Simulation summary

F-43m AlP(110) on I-42d CuAlS2(110), fit 3; r2SCAN+rVV10; work of separation: 0.62 J/m²; shortest distance across: 2.20 Å; interface dipole: -0.04 eV